DFT results

We ran mBJ on MnZnS<sub>2</sub> in Cm, No. 8 (under biaxial strain of +1.5% in the (010) plane) and found that its largest spin moment on one atom is 4.269 μB.

We ran MACE-MPA-0+D3(BJ) (machine-learned potential) on InGaP2 in P3m1 (-1.5% biaxial strain in the (0001) plane) and found that its volume is 22.6 Å³/atom.